Simulation summary

DFT (r2SCAN) run on a-InGaZnO4 (low density, 5.24 g/cc), In atom (bonded to 5 O; 3.60 Å from the defect) at an O vacancy holding one H (charge +1; as H on metal; the missing O was bonded to 2 In, 1 Ga and 1 Zn; nearest metals Ga at 1.8 Å, Zn at 2.0 Å, In at 2.5 Å, In at 3.1 Å and In at 3.7 Å) (remark: such values missed their lab check, which had only other elements; a learned potential made the glass) finished: ¹¹⁵In NQCC (C_Q) = -193 MHz, asymmetry parameter η of the electric field gradient tensor = 0.67
LAK on r2SCAN geometries run on amorphous In2O3, In atom (bonded to 5 O; to 6 O without the defect; 2.54 Å from the defect) at an O vacancy (charge 0; the missing O was bonded to 4 In; nearest metals In at 1.6 Å, In at 1.8 Å, In at 2.2 Å, In at 2.5 Å and In at 3.6 Å) (remark: such values missed their lab check, which had only other elements; a learned potential made the glass) finished: ¹¹⁵In NQCC (C_Q) = 236 MHz
HSE06 on r2SCAN geometries run on amorphous indium-gallium oxide (3:1 In:Ga), In atom (bonded to 6 O; 3.74 Å from the defect) at interstitial H (charge -1; as a hydroxyl; nearest metals In at 2.6 Å, In at 2.6 Å, In at 2.6 Å, In at 2.8 Å and In at 3.1 Å) (remark: such values missed their lab check, which had only other elements; a learned potential made the glass; it may ionize in a larger cell; metals trap two of the electrons, and in HSE06 such forms are almost never as stable as charge +1; includes a lasting rearrangement of the glass) finished: ¹¹⁵In NQCC (C_Q) = 211 MHz